HSE06 gives an O vacancy near the interface of amorphous HfO2 on amorphous In2O3 (1.3 Å into the amorphous In2O3 from interface 1) (remark: one site in one model; shallow levels aren't counted; a nearby site is lower; a lower state of another sort isn't counted; a lower structure may be missing) a charge state stable throughout the band gap of amorphous In₂O₃ of 2 e.